Calculated properties

Crystal	System	Functional	Remark	Result
InAs (F-43m) with 6.25% of the As atoms replaced by Te (1.1×10²¹ cm⁻³)	ordered doping with neutral centers, lattice parameters constrained to undoped r2SCAN+rVV10 values, excluding spin-orbit coupling	LAK on r²SCAN geometries	the same calculation in HSE06 missed its lab check	rigid-band blue shift of the absorption edge of the undoped host at the same electron density 1.425 eV; m*e,opt of the undoped host in the RBA at matched carrier density 0.270 m_e; unscreened free-carrier plasma energy from rigid filling of the undoped host's conduction bands to the same electron concentration 2.38 eV
Si-substituted InAs (F-43m, 3.7% Si occupancy on the In site, 6.6×10²⁰ cm⁻³)	ordered doping with neutral centers, lattice parameters constrained to undoped r2SCAN+rVV10 values, excluding spin-orbit coupling	TASK on r²SCAN geometries	the same calculation in HSE06 missed its lab check	rigid-band blue shift of the absorption edge of the undoped host at the same electron density 1.403 eV; m*e,opt of the undoped host in the RBA at matched carrier density 0.264 m_e; unscreened free-carrier plasma energy from rigid filling of the undoped host's conduction bands to the same electron concentration 1.85 eV
GaAs (F-43m) with 6.25% of the Ga atoms replaced by Mg (1.4×10²¹ cm⁻³)	periodic dopants in the neutral charge state, lattice vectors of the r2SCAN-relaxed undoped host, spin-orbit effects omitted	r²SCAN	the same calculation in HSE06 missed its lab check	optical bandgap increase with EF lowered rigidly in the undoped host bands to give the same hole count 0.641 eV; m_opt (pristine host, rigid-band model, equal hole density) 0.435 m_e; bare plasma energy for the same number of holes in the rigid bands of the undoped host 2.09 eV
InAs (F-43m) with 6.25% of the As atoms replaced by Se (1.1×10²¹ cm⁻³)	ordered doping with neutral centers, lattice parameters constrained to undoped r2SCAN+rVV10 values, excluding spin-orbit coupling	r²SCAN	the same calculation in HSE06 missed its lab check; the sampled k-points may miss some valleys	shift of the absorption edge to higher energy in the dopant-free host with the same number of extra electrons in jellium 1.555 eV; m*e,opt of the undoped host at matched carrier density with jellium compensation 0.256 m_e; bare plasma energy of the jellium-doped host at the same electron density 2.45 eV
heavily In-doped ZnO (P6₃mc) at a doping level of 8.8×10²⁰ cm⁻³ (2.08% of Zn replaced)	periodic dopants in the neutral charge state, lattice vectors of the r2SCAN-relaxed undoped host, spin-orbit effects omitted	r²SCAN	the same calculation in HSE06 missed its lab check	rigid-band blue shift of the absorption edge of the undoped host at the same electron density 1.176 eV; m*e,opt of the undoped host in the RBA at matched carrier density 0.437 m_e; unscreened free-carrier plasma energy from rigid filling of the undoped host's conduction bands to the same electron concentration 1.67 eV
InGaZnO₄ (R3m) with [Ti_In] = 7.7×10²⁰ cm⁻³ (6.25% of all In sites)	Ga/Zn layer-ordered crystal, periodic neutral dopants, pristine r2SCAN cell, no SOC	TASK on r²SCAN geometries	the same calculation in HSE06 missed its lab check; dopant states pin the Fermi level, so the carrier count is an estimate	rigid-band blue shift of the absorption edge of the undoped host at the same electron density 0.765 eV; m*e,opt of the undoped host in the RBA at matched carrier density 0.376 m_e; unscreened free-carrier plasma energy from rigid filling of the undoped host's conduction bands to the same electron concentration 1.41 eV
InAs (F-43m) with Si on 3.7% of the As sites (6.6×10²⁰ cm⁻³)	periodic array of neutral dopants, at the undoped r2SCAN+rVV10 lattice, no spin-orbit coupling	TASK on r²SCAN geometries	the same calculation in HSE06 missed its lab check	optical bandgap increase with EF lowered rigidly in the undoped host bands to give the same hole count 0.403 eV; m_opt (pristine host, rigid-band model, equal hole density) 0.464 m_e; bare plasma energy for the same number of holes in the rigid bands of the undoped host 1.40 eV
InAs (F-43m) with Ge on 3.12% of the As sites (5.6×10²⁰ cm⁻³)	periodic array of neutral dopants, at the undoped r2SCAN+rVV10 lattice, no spin-orbit coupling	HSE06 on r²SCAN geometries	this method missed its lab check	optical bandgap increase with EF lowered rigidly in the undoped host bands to give the same hole count 0.387 eV; m_opt (pristine host, rigid-band model, equal hole density) 0.450 m_e; bare plasma energy for the same number of holes in the rigid bands of the undoped host 1.30 eV
GaAs (F-43m) with 6.25% of the As atoms replaced by C (1.4×10²¹ cm⁻³)	periodic dopants in the neutral charge state, lattice vectors of the r2SCAN-relaxed undoped host, spin-orbit effects omitted	TASK on r²SCAN geometries	the same calculation in HSE06 missed its lab check	blue shift of the absorption edge 0.337 eV; optical m* for p-type carriers 0.444 m_e; unscreened plasma frequency 2.06 eV
InGaZnO₄ (R3m) with [Zr_In] = 7.7×10²⁰ cm⁻³ (6.25% of all In sites)	Ga/Zn layer-ordered crystal, periodic neutral dopants, pristine r2SCAN cell, no SOC	r²SCAN	the same calculation in HSE06 missed its lab check	rigid-band blue shift of the absorption edge of the undoped host at the same electron density 1.005 eV; m*e,opt of the undoped host in the RBA at matched carrier density 0.391 m_e; unscreened free-carrier plasma energy from rigid filling of the undoped host's conduction bands to the same electron concentration 1.64 eV
SnO2 (P42/mnm) with Cl on 2.08% of the O sites (1.1×10²¹ cm⁻³)	periodic array of neutral dopants, at the undoped r2SCAN lattice, site symmetry mm2, no spin-orbit coupling	LAK on r²SCAN geometries	the same calculation in HSE06 missed its lab check; another form is close in energy, and other methods may prefer it	rigid-band blue shift of the absorption edge of the undoped host at the same electron density 1.445 eV; m*e,opt of the undoped host in the RBA at matched carrier density 0.408 m_e; unscreened free-carrier plasma energy from rigid filling of the undoped host's conduction bands to the same electron concentration 1.97 eV
c-Ge (Fd-3m) at a substitutional Ga doping level of 6.8×10²⁰ cm⁻³ (atomic fraction 1.56%)	neutral dopants in a periodic supercell, undoped r2SCAN lattice parameters, without SOC, CBM taken at L	r²SCAN	the same calculation in HSE06 missed its lab check	optical bandgap increase with EF lowered rigidly in the undoped host bands to give the same hole count 0.637 eV; m_opt (pristine host, rigid-band model, equal hole density) 0.287 m_e; bare plasma energy for the same number of holes in the rigid bands of the undoped host 1.81 eV
c-Ge (Fd-3m) at a substitutional B doping level of 6.8×10²⁰ cm⁻³ (atomic fraction 1.56%)	neutral dopants in a periodic supercell, undoped r2SCAN lattice parameters, without SOC, CBM taken at L	r²SCAN	the same calculation in HSE06 missed its lab check	optical band gap widening (undoped host, same hole concentration, jellium background) 0.644 eV; optical effective mass m*_opt of the dopant-free host with as many holes and a uniform neutralizing background 0.288 m_e; bare plasma frequency ωp of the pristine host at equal hole density in a uniform neutralising background 1.81 eV
C-substituted InAs (F-43m, 3.7% C occupancy on the As site, 6.6×10²⁰ cm⁻³)	ordered doping with neutral centers, lattice parameters constrained to undoped r2SCAN+rVV10 values, excluding spin-orbit coupling	HSE06 on r²SCAN geometries	this method missed its lab check	blue shift of the absorption edge 0.273 eV; optical m* for p-type carriers 0.465 m_e; unscreened plasma frequency 1.40 eV
GaAs (F-43m) with 6.25% of the As atoms replaced by Te (1.4×10²¹ cm⁻³)	periodic dopants in the neutral charge state, lattice vectors of the r2SCAN-relaxed undoped host, spin-orbit effects omitted	r²SCAN	the same calculation in HSE06 missed its lab check; the sampled k-points may miss some valleys	shift of the absorption edge to higher energy in the dopant-free host with the same number of extra electrons in jellium 0.943 eV; m*e,opt of the undoped host at matched carrier density with jellium compensation 0.233 m_e; bare plasma energy of the jellium-doped host at the same electron density 2.85 eV
heavily doped InGaZnO₄ (R3m) in which 1.4×10²¹ niobium atoms per cm³ replace 11.1% of the gallium atoms	crystalline, Ga and Zn in distinct layers, ordered neutral dopants, lattice constants fixed at pristine r2SCAN values, dopant site symmetry m, SOC neglected	r²SCAN	the same calculation in HSE06 missed its lab check; another form is close in energy, and other methods may prefer it	rigid-band blue shift of the absorption edge of the undoped host at the same electron density 1.350 eV; m*e,opt of the undoped host in the RBA at matched carrier density 0.467 m_e; unscreened free-carrier plasma energy from rigid filling of the undoped host's conduction bands to the same electron concentration 2.01 eV
c-Ge (Fd-3m) at a substitutional Sb doping level of 8.1×10²⁰ cm⁻³ (atomic fraction 1.85%)	neutral dopants in a periodic supercell, undoped r2SCAN lattice parameters, without SOC, CBM taken at L	TASK on r²SCAN geometries	the same calculation in HSE06 missed its lab check; the sampled k-points may miss some valleys	shift of the absorption edge to higher energy in the dopant-free host with the same number of extra electrons in jellium 0.564 eV; m*e,opt of the undoped host at matched carrier density with jellium compensation 0.170 m_e; bare plasma energy of the jellium-doped host at the same electron density 2.56 eV
c-Ge (Fd-3m) at a substitutional P doping level of 8.1×10²⁰ cm⁻³ (atomic fraction 1.85%)	neutral dopants in a periodic supercell, undoped r2SCAN lattice parameters, without SOC, CBM taken at L	HSE06 on r²SCAN geometries	this method missed its lab check	rigid-band blue shift of the absorption edge of the undoped host at the same electron density 0.502 eV; m*e,opt of the undoped host in the RBA at matched carrier density 0.176 m_e; unscreened free-carrier plasma energy from rigid filling of the undoped host's conduction bands to the same electron concentration 2.52 eV
Cd-substituted InP (F-43m, 1.56% Cd occupancy on the In site, 3.1×10²⁰ cm⁻³)	ordered doping with neutral centers, lattice parameters constrained to undoped r2SCAN+rVV10 values, excluding spin-orbit coupling	TASK on r²SCAN geometries	the same calculation in HSE06 missed its lab check	optical bandgap increase with EF lowered rigidly in the undoped host bands to give the same hole count 0.213 eV; m_opt (pristine host, rigid-band model, equal hole density) 0.487 m_e; bare plasma energy for the same number of holes in the rigid bands of the undoped host 0.932 eV
Mg-substituted InAs (F-43m, 1.56% Mg occupancy on the In site, 2.8×10²⁰ cm⁻³)	ordered doping with neutral centers, lattice parameters constrained to undoped r2SCAN+rVV10 values, excluding spin-orbit coupling	LAK on r²SCAN geometries	the same calculation in HSE06 missed its lab check	blue shift of the absorption edge 0.264 eV; optical m* for p-type carriers 0.493 m_e; unscreened plasma frequency 0.881 eV
c-Ge (Fd-3m) at a substitutional Ga doping level of 8.1×10²⁰ cm⁻³ (atomic fraction 1.85%)	neutral dopants in a periodic supercell, undoped r2SCAN lattice parameters, without SOC, CBM taken at L	LAK on r²SCAN geometries	the same calculation in HSE06 missed its lab check	optical bandgap increase with EF lowered rigidly in the undoped host bands to give the same hole count 0.660 eV; m_opt (pristine host, rigid-band model, equal hole density) 0.303 m_e; bare plasma energy for the same number of holes in the rigid bands of the undoped host 1.92 eV
SnO₂:Ta (P42/mnm, 2.08% of Sn sites, [Ta] = 5.7×10²⁰ cm⁻³)	periodic dopants in the neutral charge state, lattice vectors of the r2SCAN-relaxed undoped host, spin-orbit effects omitted	LAK on r²SCAN geometries	the same calculation in HSE06 missed its lab check	rigid-band blue shift of the absorption edge of the undoped host at the same electron density 0.990 eV; m*e,opt of the undoped host in the RBA at matched carrier density 0.350 m_e; unscreened free-carrier plasma energy from rigid filling of the undoped host's conduction bands to the same electron concentration 1.50 eV
C-substituted InP (F-43m, 3.12% C occupancy on the P site, 6.1×10²⁰ cm⁻³)	ordered doping with neutral centers, lattice parameters constrained to undoped r2SCAN+rVV10 values, excluding spin-orbit coupling	LAK on r²SCAN geometries	the same calculation in HSE06 missed its lab check	optical bandgap increase with EF lowered rigidly in the undoped host bands to give the same hole count 0.315 eV; m_opt (pristine host, rigid-band model, equal hole density) 0.551 m_e; bare plasma energy for the same number of holes in the rigid bands of the undoped host 1.24 eV
Al-doped ZnO (P63mc, 2.78% of Zn sites substituted, 1.2×10²¹ cm⁻³)	periodic dopants in the neutral charge state, lattice vectors of the r2SCAN-relaxed undoped host, spin-orbit effects omitted	LAK on r²SCAN geometries	the same calculation in HSE06 missed its lab check	rigid-band blue shift of the absorption edge of the undoped host at the same electron density 1.319 eV; m*e,opt of the undoped host in the RBA at matched carrier density 0.469 m_e; unscreened free-carrier plasma energy from rigid filling of the undoped host's conduction bands to the same electron concentration 1.86 eV
Mg-substituted GaAs (F-43m, 3.12% Mg occupancy on the Ga site, 6.9×10²⁰ cm⁻³)	periodic dopants in the neutral charge state, lattice vectors of the r2SCAN-relaxed undoped host, spin-orbit effects omitted	HSE06 on r²SCAN geometries	this method missed its lab check	blue shift of the absorption edge 0.424 eV; optical m* for p-type carriers 0.415 m_e; unscreened plasma frequency 1.51 eV
Be-substituted GaAs (F-43m, 3.12% Be occupancy on the Ga site, 6.9×10²⁰ cm⁻³)	periodic dopants in the neutral charge state, lattice vectors of the r2SCAN-relaxed undoped host, spin-orbit effects omitted	HSE06 on r²SCAN geometries	this method missed its lab check	optical bandgap increase with EF lowered rigidly in the undoped host bands to give the same hole count 0.437 eV; m_opt (pristine host, rigid-band model, equal hole density) 0.403 m_e; bare plasma energy for the same number of holes in the rigid bands of the undoped host 1.53 eV
Zn-substituted InAs (F-43m, 1.56% Zn occupancy on the In site, 2.8×10²⁰ cm⁻³)	ordered doping with neutral centers, lattice parameters constrained to undoped r2SCAN+rVV10 values, excluding spin-orbit coupling	TASK on r²SCAN geometries	the same calculation in HSE06 missed its lab check	optical bandgap increase with EF lowered rigidly in the undoped host bands to give the same hole count 0.245 eV; m_opt (pristine host, rigid-band model, equal hole density) 0.451 m_e; bare plasma energy for the same number of holes in the rigid bands of the undoped host 0.922 eV
Te-substituted InP (F-43m, 3.12% Te occupancy on the P site, 6.1×10²⁰ cm⁻³)	ordered doping with neutral centers, lattice parameters constrained to undoped r2SCAN+rVV10 values, excluding spin-orbit coupling	LAK on r²SCAN geometries	the same calculation in HSE06 missed its lab check	rigid-band blue shift of the absorption edge of the undoped host at the same electron density 0.891 eV; m*e,opt of the undoped host in the RBA at matched carrier density 0.293 m_e; unscreened free-carrier plasma energy from rigid filling of the undoped host's conduction bands to the same electron concentration 1.70 eV
heavily doped InGaZnO₄ (R3m) in which 1.4×10²¹ zirconium atoms per cm³ replace 11.1% of the gallium atoms	Ga/Zn layer-ordered crystal, periodic neutral dopants, pristine r2SCAN cell, no SOC	LAK on r²SCAN geometries	the same calculation in HSE06 missed its lab check	rigid-band blue shift of the absorption edge of the undoped host at the same electron density 1.323 eV; m*e,opt of the undoped host in the RBA at matched carrier density 0.466 m_e; unscreened free-carrier plasma energy from rigid filling of the undoped host's conduction bands to the same electron concentration 2.01 eV
InP (F-43m) with Si on 3.12% of the In sites (6.1×10²⁰ cm⁻³)	periodic array of neutral dopants, at the undoped r2SCAN+rVV10 lattice, no spin-orbit coupling	TASK on r²SCAN geometries	the same calculation in HSE06 missed its lab check; the sampled k-points may miss some valleys	shift of the absorption edge to higher energy in the dopant-free host with the same number of extra electrons in jellium 0.792 eV; m*e,opt of the undoped host at matched carrier density with jellium compensation 0.281 m_e; bare plasma energy of the jellium-doped host at the same electron density 1.73 eV
GaAs (F-43m) with 6.25% of the As atoms replaced by Si (1.4×10²¹ cm⁻³)	periodic dopants in the neutral charge state, lattice vectors of the r2SCAN-relaxed undoped host, spin-orbit effects omitted	r²SCAN	the same calculation in HSE06 missed its lab check	blue shift of the absorption edge 0.638 eV; optical m* for p-type carriers 0.427 m_e; unscreened plasma frequency 2.11 eV
c-Ge (Fd-3m) at a substitutional Al doping level of 6.8×10²⁰ cm⁻³ (atomic fraction 1.56%)	neutral dopants in a periodic supercell, undoped r2SCAN lattice parameters, without SOC, CBM taken at L	TASK on r²SCAN geometries	the same calculation in HSE06 missed its lab check	blue shift of the absorption edge 0.652 eV; optical m* for p-type carriers 0.271 m_e; unscreened plasma frequency 1.87 eV